First-principles data

Al4GaPAs4 (R3m, No. 160) | BEEF-vdW | E_f -0.48 eV/atom